First-principles data

## Ni2MoGe3 (Pmc21)
DFT-r2SCAN results
formation energy per atom: -0.22 eV/atom

## Ti3Se5Te (P31m)
rev-vdW-DF2 results
formation energy per atom: -1.08 eV/atom

## In<sub>2</sub>Al<sub>2</sub>Ga<sub>2</sub>Te<sub>5</sub>Se (Cm)
PET-OMAD-S+D3(BJ) (machine-learned potential) results
formation energy per atom: -0.27 eV/atom

## Mg<sub>2</sub>ZrTiO<sub>6</sub> (P2<sub>1</sub>/c)
DFT-PBEsol results
formation energy per atom: -3.02 eV/atom

## Sb<sub>4</sub>O<sub>2</sub>S<sub>2</sub>TeSe (Cm)
DFT (LDA) results
remark: doubtful: it includes the strain energy of another functional's geometry
formation energy per atom: -0.68 eV/atom

## Zr<sub>2</sub>TaVNb<sub>12</sub> (Imm2)
DFT-HSE06 results
remark: doubtful: it includes the strain energy of another functional's geometry
formation energy per atom: 0.09 eV/atom

## Ag2GeS2Se (Cmc21)
DFT (LDA) results
remark: doubtful: it includes the strain energy of another functional's geometry
formation energy per atom: -0.20 eV/atom

## Cr<sub>4</sub>AgZnTe<sub>2</sub>Se<sub>6</sub> (R3m)
DFT-HSE06 results
remark: doubtful: it includes the strain energy of another functional's geometry
formation energy per atom: -0.68 eV/atom

## In<sub>3</sub>Ga<sub>2</sub>P<sub>2</sub>As<sub>3</sub> (Cm)
DFT-r2SCAN results
formation energy per atom: -0.40 eV/atom

## Ba<sub>3</sub>Au<sub>3</sub>In<sub>6</sub>Si<sub>2</sub>Ge (Fmm2)
WC results
remark: doubtful: it includes the strain energy of another functional's geometry
formation energy per atom: -0.53 eV/atom

## ordered Ga<sub>0.2</sub>Al<sub>0.8</sub>As (I-4m2)
DFT (LDA) results
remark: doubtful: it includes the strain energy of another functional's geometry
formation energy per atom: -0.43 eV/atom

## HfNbNiSi<sub>2</sub> (C2/m)
OFR2 results
remark: doubtful: it includes the strain energy of another functional's geometry
formation energy per atom: -0.79 eV/atom

## RhPt<sub>4</sub>Pd<sub>7</sub> (P-3m1)
DFT-HSE06 results
formation energy per atom: -0.02 eV/atom

## YLuBi<sub>2</sub>O<sub>8</sub> (C2)
DFT (LDA) results
remark: doubtful: it includes the strain energy of another functional's geometry
formation energy per atom: -2.37 eV/atom

## TiPt<sub>4</sub> (Imma)
vdW-DF-cx results
remark: doubtful: it includes the strain energy of another functional's geometry
formation energy per atom: -0.66 eV/atom

## Yb<sub>2</sub>Ni<sub>4</sub>SnPb (P4/mmm)
DFT-HSE06 results
formation energy per atom: -0.07 eV/atom